Calculated properties

We ran r2SCAN on polar orthorhombic ZrO<sub>2</sub> (space group Pca2₁) ((011) layer strained biaxially by 0%, no domain walls, long axis as 1 and polarization direction as 3, fluorite taken as the nonpolar reference) (remark: not checked against measurements) and found that its elastic tensor component C<sub>11</sub> is 357 GPa, its elastic tensor component C<sub>22</sub> is 388 GPa, its elastic tensor component C<sub>33</sub> is 381 GPa, its elastic tensor component C<sub>23</sub> is 126 GPa, its elastic tensor component C<sub>13</sub> is 103 GPa and its elastic tensor component C<sub>12</sub> is 137 GPa.